First-principles data

We ran DFT (PBEsol) on GaBaSr2 (space group P4mm, #99) and found that its bulk modulus is 17 GPa.